Mg3N2 (Ia-3), Al on Mg's site, in the growth that favours it most | r²SCAN with HSE06 band edges | formation energy with the Fermi level at midgap -0.57 eV
Li2Sn5 (P4/mbm), (100) surface, ending in half a plane of Sn over Sn and Li | r2SCAN meta-GGA | directionally averaged tensile surface stress 0.8 N/m
yttrium tin fluoride YSnF₇ (P2₁/c), magnesium on the yttrium site (Mg(Y)), at the chemical potential limit most favorable to the defect | r²SCAN with HSE06 band edges (remark: further charges may be stable) | formation energy with the Fermi level at midgap 0.90 eV
zirconium iron antimonide Zr₆FeSb₂ (P6̄2m), (0001) face, Zr₃Sb₂ termination above Zr₃Fe and, on the other side, Zr₃Fe termination above Zr₃Sb₂ | r2SCAN meta-GGA | surface energy averaged over both terminations 1.72 J/m² | isotropic part of the mean tensile surface stress 0.6 N/m
YAgP2S6 (P-31c) | HSE06 hybrid DFT | calculated E_g (1L) 3.23 eV
HfZrO4 (Pc), Sc on Hf's site next to Ta on Hf's site, an ordered alloy | HSE06 hybrid DFT (remark: some electrons of Sc_Hf–Ta_Hf(-5) may be the host's own; some electrons of Ta_Hf(-4) may be the host's own) | binding energy E_b ((Sc(Hf)–Ta(Hf))′′′′′ from Sc(Hf)′ + Ta(Hf)′′′′, positive = bound) -0.38 eV
beta-Cu2V2O7 (C2/c), Cu and V on each other's sites, charge: 0 | r2SCAN meta-GGA | ΔE for site exchange of a nearby atom pair 2.78 eV
zinc-blende GaAs (F-43m), interstitial K | HSE06 hybrid DFT | charge-state transition level (1+/0) under the CBM 0.00 eV
BaTeS₃ (Pnma), (011) face, S termination above Ba, from the bulk band edges | r²SCAN+rVV10 | E_vac − E_VBM 4.97 eV
B19 WIr (Pmma), (101) surface, ending in W over Ir | r2SCAN meta-GGA | outward displacement of the outermost W atoms relative to the slab centre -0.25 angstrom
In₂SeS₂ (I4₁md), S–Se exchange defect, charge: 0 | r²SCAN+rVV10 | ΔE for site exchange of a nearby atom pair 0.14 eV
hafnium zirconium oxide Hf₃ZrO₈ (P1̄) | r²SCAN with HSE06 band edges (remark: only lower bounds) | p-type doping limit above the VBM 0.94 eV | E_C − E_F at the n-type dopability limit -0.11 eV